Calculated properties

C38H52N2O2 (P-1); HSE06+D3; density 1.179 g/cm3; average nearest-neighbor distance 1.126 Å; cell parameter a 6.183 Å; unit-cell edge length b 11.39 Å; lattice constant c 11.64 Å; mean O-site bond distance (CN = 2) 1.363 Å
Sb2O3 (C2/m); r2SCAN+D3(BJ); density 6.362 g/cm3; average nearest-neighbor distance 2.094 Å; unit-cell edge length b 3.260 Å; ∠(a, c) of the conventional cell 132.8 deg; mean first-shell distance ⟨R⟩ for the O site 2.195 Å; vs measured: Sb2O3 (phase not stated): density 5.5 g/cm³ (specific gravity, commercial pigment or extender grade)